Simulation summary

r2SCAN+rVV10 gives the reaction [C6H6N]* + MoOCl4 → Cl* + [C6H6N]MoOCl3 at a full inhibitor layer of aniline (bound by aniline → C6H6N* + ½ H2; 4.5 per nm²) on clean TiN(100) surface (surface cell area 1.78 nm²) (remark: an unconfirmed saddle; other bonds change too) an atoms-in-molecules (AIM) charge of the reacting Ti atom at the transition state of 1.94 e, an atoms-in-molecules (AIM) charge of the reacting N atom at the transition state of -1.26 e, an atoms-in-molecules (AIM) charge of the reacting Mo atom at the transition state of 1.85 e and an atoms-in-molecules (AIM) charge of the reacting Cl atom at the transition state of -0.60 e.